Within PBEsol on HSE06 geometries, interstitial fluorine neighboring niobium replacing hafnium in monoclinic hafnium oxide (charge +1, spin 1/2, about C1 symmetry, nucleus: O with 3 Hf at 2.06 to 2.15 Å and 1 O at 2.23 Å, 2.23 Å from the atom with the most spin) is found to have an isotropic ¹⁷O hyperfine coupling a of -37.6 MHz, an axial ¹⁷O hyperfine coupling b (A∥ = a + 2b) of -37.0 MHz, a quadrupole coupling eQVzz/h of ¹⁷O of -3.26 MHz and a net spin on the atom (in its Voronoi cell) of 0.231 electrons.
Within PBEsol on r2SCAN geometries, Sn on Mo's site in amorphous MoN (mean over sites) (remark: not checked against measurements; a learned potential made the glass) is found to have a substitution energy (against bulk Sn and bulk Mo) of 2.88 eV.
Within ωB97M(2) with measured sublimation enthalpies and rev-vdW-DF2's formation energy of the solid, the reaction Ni(iPr-dad)2(g) + 1/3 Si3H8(g) → NiSi(s) + 2 iPr-dad(g) + 4/3 H2(g) (iPr-dad: 1,4-diisopropyl-1,4-diazabutadiene) (remark: the same calculation in ωB97M-V missed its lab check) is found to have a reaction enthalpy at 298 K of -0.77 eV.
Within LC-ωPBE-D3(BJ)/SMD//B3LYP-D4, the aqueous cleavage of the Si-N bond of Si(OH)3-NHSiF3 (a cluster model of silicon nitride) by water (helped by H3PO4) (3 further explicit waters, etchant at 1 mol/L, associative path) (remark: this method missed its lab check; ωB97M-V's Si-N barriers are far below those from measured etch rates) is found to have a Gibbs energy barrier at 25 °C (largest rise from the reactants or any minimum reached first) of 73.4 kJ/mol and a log10 of the Eyring rate per bond in s⁻¹ (25 °C, 1 mol/L of etchant) of -0.1.
Within r2SCAN+rVV10, the reaction B-C + HBr → B-Br + H-C of one molecule with one B-C bond in amorphous SiBCN with 8 at.% H (Si₂₈B₂₄N₅₄C₈H₁₀ model) (attack on B (linked to 2 N, 1 C) with C leaving (linked to 2 B, 2 Si, at 99°/111°/118° to the breaking bond), for one representative linkage of 1.55 Å) (remark: the glass is a bond-switching model; this glass's gap and easiest reactions may be those of defects; the molecule splits at another bond first) is found to have a zero-point correction to the reaction energy (from the free gas and the empty glass) of 0.16 eV.
A surface Zr atom (bonded to 6 O, and to O of the adsorbate; 1.1 Å below the adsorbate-free surface's top heavy atom) beside the adsorbed product of the step O-Hf(NMe2)3* + H2O → O-Hf(NMe2)2(OH)* + HNMe2 (earlier: Hf(NMe2)4 binds at O-H and loses NMe2 as HNMe2) on hydroxylated m-ZrO₂(001) at a bridging OH coverage of 7.5 nm⁻² (coverage = 0.93/nm2) was studied in r2SCAN ΔSCF on r2SCAN+rVV10 geometries (remark: its lab check passed, but had no case like this; the product may have lower forms; less sure for a transition metal in a compound), where its core-level Zr 3d5/2 binding-energy shift (relative to the substrate's own line) equals -0.07 eV, its initial-state part of the Zr 3d5/2 shift (relative to the substrate's own line) equals -0.21 eV and its final-state (screening) part of the Zr 3d5/2 shift (relative to the substrate's own line) equals 0.14 eV.
the reaction Ru(EtCp)2* → Ru(cyclo[C(CHCH3)CHCHCHCH])(EtCp)* + H* on Ru(0001) was studied in harmonic transition-state theory on r2SCAN+rVV10//rev-vdW-DF2 (remark: the same calculation in rev-vdW-DF2 missed its lab check on barriers; an adsorbate's ring lies on the surface, and has nearly left its metal), where its log10 of the backward rate constant in s⁻¹ (300 °C, per site at unit coverages) equals -9.3.
Within HSE06//r2SCAN+rVV10, initially bare 4H-SiC(11-20), after adsorbing 1.9 Cl per nm² (1.07 nm² cell) (remark: r2SCAN+rVV10 missed its lab check on level shifts) is found to have a highest occupied level of the slab's upper half (relative to vacuum) of -6.22 eV and a lowest unoccupied level of the slab's upper half (relative to vacuum) of -4.77 eV.
an O vacancy near the nitrided SiO₂/4H-SiC interface (polar faces) (5.6 Å into the amorphous SiO2 from interface 1, the Si face, (0001), of 4H-SiC against nitrided SiO2, total charge +1, reaction: Si-H-Si → Si-Si + H on a nearby anion) was studied in r²SCAN (remark: one path at one site in one model; not checked against measurements), where its forward barrier equals 2.56 eV, its reverse barrier equals 1.97 eV and its reaction energy (final less initial state) equals 0.59 eV.
an α-In₂Se₃-type monolayer of AlInS₂Se with S-Al-Se-In-S stacking from the bottom (polar initial geometry, 4-coordinated metal lower and 6-coordinated metal upper, then relaxed) was studied in DFT-LDA (remark: not checked against measurements; another form is lower than the polar one), where its lattice constant equals 3.744 Å, its thickness between its outer atomic planes equals 6.22 Å, its height of the middle anion above the metals' mean equals 0.266 Å, its out-of-plane 2D polarization (positive upward) equals -15.20 pC/m and its electrostatic potential step (vacuum above minus below) equals -1.717 V.
Within r2SCAN+rVV10 with PBEsol's Born charges and ε∞, perovskite BaZrO3 with 1 Ga for Zr and 1 interstitial H in 8 formula units (lowest arrangement found, stress-free, space group Pm, pseudocubic axes a ≤ b ≤ c, single domain at 0 K and fixed strain) (remark: this method missed its lab check; its symmetry isn't settled) is found to have a lowest principal static permittivity of 40.1, a middle principal static permittivity of 42.5 and a highest principal static permittivity of 44.4.
Be on Ga's site next to Hf on Ga's site in β-Ga2O3 [C2/m] (charge 0, at a 6-fold site of Ga and a 4-fold site of Ga, C1 symmetry, atom: the defect's Be, with 4 O as neighbours) was studied in RPBE at r2SCAN's lattice, where its single-atom (Einstein) wavenumber (stiffest axis, with all other atoms held) equals 698 cm-1.
Within HSE, a hafnium substitutional in carbon [Fd3̄m, no. 227] (charge-state-specific ground-state geometry) is found to have a lowest principal value of the elastic dipole (positive if it expands the crystal) (charge +1, Fermi level at the valence band top) of 26.2 eV, a middle principal value of the elastic dipole (positive if it expands the crystal) (charge +1, Fermi level at the valence band top) of 47.7 eV and a highest principal value of the elastic dipole (positive if it expands the crystal) (charge +1, Fermi level at the valence band top) of 62.8 eV.
Within r2SCAN+rVV10 with PBEsol's Born charges and ε∞, Zr-alloyed RP Sr₅Ti₄O₁₃ (1 Ti → Zr per 2 f.u.) (stress-free, space group C2, the ideal Ruddlesden-Popper cell's axes a ≤ b, single domain at 0 K and fixed strain) (remark: this method missed its lab check; a very soft mode makes the permittivity uncertain along one axis; functionals disagree on whether it's polar) is found to have a mean static permittivity of 471, a static permittivity along a of 670, a static permittivity along b of 690 and a static permittivity along c of 56.5.
The removal of one surface atom as AuI2(g) on I-adsorbed Au(100) (θ = 8.9 I/nm², initially adsorbate-free surface) (1.34 nm² supercell) was studied in r2SCAN+rVV10 (remark: not checked against measurements; a rebuilt layer, which a real surface needn't reach; an upper bound), where its removal energy (at the easiest site found, with any ligands taken from the surface) equals 1.68 eV.
A primary O recoil in IGZO (Ga/Zn-ordered layered cell with b shortest and c longest, coordinated by 2 Ga and 2 Zn, 182-atom cell, 0 K, kick direction [1 -0.3 -0.75], 42° off the closest bond direction, missing the O atom 2.6 Å downrange by 0.3 Å) was studied in r2SCAN molecular dynamics, where its greatest kinetic energy of any other atom (after a recoil of 11.9 eV) equals 3.2 eV, its greatest kinetic energy of any other atom (after a recoil of 14.3 eV) equals 3.4 eV, its greatest kinetic energy of any other atom (after a recoil of 17.2 eV) equals 2.7 eV and its greatest kinetic energy of any other atom (after a recoil of 20.6 eV) equals 5.7 eV.
An O atom (bonded to 1 Ga and 3 Zn; 2.70 Å from the defect) at interstitial H (charge -1; as a hydroxyl; nearest metals In at 2.4 Å, Zn at 2.4 Å, In at 2.5 Å, Ga at 2.6 Å and In at 3.1 Å) in amorphous In-Ga-Zn-O (In:Ga:Zn = 3:2:1) was studied in r²SCAN (remark: not checked against measurements; a learned potential made the glass; metals trap two of the electrons, and in HSE06 such forms are almost never as stable as charge +1; without the cell's charged background, about 0.2 eV higher per unit of positive charge; with the core hole its sign may differ), where its initial-state O 1s binding-energy shift (relative to its element's mean in the defect-free film) equals -0.14 eV and its initial-state O 1s binding-energy shift (relative to the same atom without the defect) equals 0.18 eV.
Within RPBE-D3//r2SCAN+rVV10, BCl3 adsorbed on Si(100)-(2×1), with one Br on each dimer atom (coverage 0.85 per nm², intact) (remark: not checked against measurements) is found to have an adsorption energy (negative if bound) of -0.24 eV.
the reaction H2O2* → 2 OH* on Rh(111) precovered with 1.3 hfac per nm² (1.57 nm² cell, hfac: hexafluoroacetylacetonate) was studied in harmonic transition-state theory on RPBE//rev-vdW-DF2 (remark: any barrier to entering the layer is left out; the saddle is mainly another motion than the bond's breaking), where its log10 of the reaction probability per collision from the gas (300 °C, if the layer doesn't block it) equals -2.8.
Within transition-state theory on r2SCAN+rVV10, the reaction NH3 → NH2* + H* (dissociative adsorption) on unpassivated Nb(110) surface (1.23 nm² supercell) (remark: this method missed its lab check on barriers) is found to have a log10 of the rate constant of crossing the barrier in s⁻¹ (from the adsorbed state, 100 °C) of 7.3, a log10 of the rate constant of crossing the barrier in s⁻¹ (from the adsorbed state, 200 °C) of 8.4, a log10 of the rate constant of crossing the barrier in s⁻¹ (from the adsorbed state, 300 °C) of 9.1 and a log10 of the rate constant of crossing the barrier in s⁻¹ (from the adsorbed state, 400 °C) of 9.6.
Tin replacing gallium neighboring manganese replacing gallium in gallium nitride (charge +1, spin 2, about C1 symmetry, nucleus: Ga with 4 N at 1.94 to 1.95 Å, 3.12 Å from the atom with the most spin, mean of 2 alike) was studied in r2SCAN on HSE06 geometries (remark: the isotropic part lacks core polarization; in a test radical the isotropic part was over 25% off the all-electron value), where its isotropic ⁶⁹Ga hyperfine coupling a equals 16.8 MHz and its axial ⁶⁹Ga hyperfine coupling b (A∥ = a + 2b) equals 1.00 MHz.
Within RPBE, S diffusion along the Σ13 (320)[001] symmetric tilt grain boundary in fcc Cu (remark: the same calculation in r2SCAN missed its lab check) is found to have an energy of the substitutional S above the most stable state of S there of 0.00 eV, an energy of the pair of substitutional S and a vacancy on Cu sites above the most stable state of S there of 0.14 eV and an energy of the S interstitial or interstitialcy above the most stable state of S there of 0.20 eV.
The band of the S-H stretch of SH bonded to Hf and Zn (2 modes per cell) at the reacting site after the step S-H* + HfCl4 → S-HfCl3* + HCl on ZB ZnS(110) at a coverage of 1 H₂S per top-layer Zn (2/3 as H₂S*, 1/3 as SH* + H*) (1.2 nm² surface cell) was studied in rev-vdW-DF2 (remark: not checked against measurements; the product may have lower forms), where its infrared intensity (per cell, field normal to the surface) equals 0.3 km/mol.
Within r²SCAN, GaSb [F-43m] (in shear on (110) along [1-10], other stresses relaxed) is found to have a shortest Ga-Sb distance (among the unstrained crystal's neighbours, at the highest stress) of 2.67 Å and a longest Ga-Sb distance (among the unstrained crystal's neighbours, at the highest stress) of 2.69 Å.